[DFT-PBEsol] MnAg2Sn (space group Fm-3m): wavenumber of the lowest-lying optical phonon at the Brillouin zone centre (negative if imaginary) = 103.1 1/cm
[PET-OMat-S (machine-learned potential)] K2Ag2SeTe (space group P4mm), -1% biaxial strain in the (001) plane: volume = 28.8 A^3/atom
[optB88-vdW] δ′-NbN (space group P63/mmc) (remark: doubtful: it includes the strain energy of another functional's geometry): relative energy vs. the wurtzite polymorph = -366.5 meV atom⁻¹
[B3LYP] cubic Ag2O (space group Pn-3m): theoretical band gap Eg = 1.58 eV; vs observed: band gap = 1.2 eV
[DFT-PBEsol] Pb2HfSnO6 (space group P4mm), P4mm ordered phase, 67% dissimilar pairs: relative energy E_rel (reference: I4mm ordering) = 6.525 meV atom⁻¹
[PET-OMat-S (machine-learned potential)] TiMoN2 (space group P-6): modulus of rigidity (Hill average) = 134.6 GPa, Hill-averaged Young's modulus = 348.7 GPa, elastic stiffness coefficient c11 = 437.9 GPa, elastic stiffness coefficient c12 = 222.8 GPa, elastic stiffness coefficient c13 = 164.3 GPa, elastic stiffness coefficient c33 = 580.7 GPa
[DFT-PBE] InBi (space group P4/nmm), (001) biaxial strain, ε = +1.5%: a = 5.045 angstrom, c-axis lattice parameter = 4.915 angstrom, crystal density = 8.597 g/cm³, avg. NN distance rNN = 3.180 angstrom, minimum distance from In to its nearest neighbors = 3.180 angstrom, longest center-to-vertex distance in the In coordination polyhedron = 3.903 angstrom; vs observed: unstrained InBi (tetragonal PbO (B10) type, P4/nmm): a = 5 Å (X-ray diffraction)
[DFT-PBEsol] Cu2Ag3Sn (space group Amm2), P = 1.5 GPa: volume = 15.8 A^3/atom